DFT results

orthorhombic CrInF5 [Immm] by RPBE (remark: doubtful: it includes the strain energy of another functional's geometry) => formation energy per atom -2.24 eV atom⁻¹
tetragonal Ba3TaPb2O9 [P4/mmm] by GGA-PBE => average volume per atom 16.2 Å³/atom